- orthorhombic GaAm<sub>2</sub>SbO<sub>7</sub> (Imma, no. 74): r²SCAN average Bader volume per Ga atom 7.5 Å^3, average Bader volume per Am atom 17.1 Å^3, average Bader volume per Sb atom 9.1 Å^3, average Bader volume per O atom 12.7 Å^3
- SmRh6Ge4 (P-6m2): r²SCAN Sm 5d orbital occupancy per atom 2.1, Sm 5d-band center vs. E<sub>F</sub> (occupied states) -2.90 eV, Rh 4d orbital occupancy per atom 8.4, Rh 4d-band center vs. E<sub>F</sub> (occupied states) -2.67 eV, Ge 4s orbital occupancy per atom 1.3, Ge 4s-band center vs. E<sub>F</sub> (occupied states) -9.47 eV
- RbCuMgSe2 (Cmme): r²SCAN+rVV10 rubidium electric field gradient (V<sub>zz</sub>) 1.52 ×10²¹ V/m², Rb quadrupolar asymmetry parameter η<sub>Q</sub> 0.14, unsigned quadrupole coupling constant (QCC) of Rb 4.91 MHz, frequency of the uppermost Rb NQR line 2.46 MHz, copper electric field gradient (V<sub>zz</sub>) -9.77 ×10²¹ V/m², Cu quadrupolar asymmetry parameter η<sub>Q</sub> 0.39
- triclinic CaHf<sub>15</sub>O<sub>31</sub> (P1, no. 1): r²SCAN + SOC energy separation of the spin-split valence bands 0.00 meV, conduction band spin-splitting energy 0.00 meV
- monoclinic Fe<sub>2</sub>Ni<sub>3</sub>Pd<sub>4</sub> (C2/m, no. 12): r²SCAN mean atoms-in-molecules (AIM) charge on Fe 0.51 e, mean atoms-in-molecules (AIM) charge on Ni 0.07 e, mean atoms-in-molecules (AIM) charge on Pd -0.30 e
- monoclinic RaLaZnRuO<sub>6</sub> (Cm, no. 8): r²SCAN heat of formation -2.29 eV/atom
- monoclinic Na<sub>2</sub>AlF<sub>6</sub> (P2<sub>1</sub>/c, no. 14): r²SCAN Al–F nearest-neighbor distance 1.78 angstrom, Na–F nearest-neighbor distance 2.30 angstrom
- orthorhombic PtRuO<sub>4</sub> (Cmmm, no. 65): HSE calculated lowest direct bandgap 1.76 eV
- orthorhombic ScPuS<sub>3</sub> (Pnma, no. 62): r²SCAN spin splitting between the valence band edges 0.85 eV, energy separation between the spin-up and spin-down conduction band minima 0.77 eV
- Sr2Au6InAl (C2/m): r²SCAN optical absorption per unit volume of a small spherical particle in water between 400 and 700 nm 27 μm²/μm³, optical absorption per unit volume of a small spherical particle in water between 700 and 1350 nm 4.1 μm²/μm³
- 1T-RhTe2 (P-3m1): r²SCAN+rVV10 bulk modulus B<sub>0</sub> 60 GPa
- tetragonal VRh<sub>6</sub>Sn (P4/mmm, no. 123): r²SCAN L* (CIELAB colour) 89, a* value 0.00, CIELAB yellow-blue coordinate b* 1, colour coordinate C* (CIELAB) 1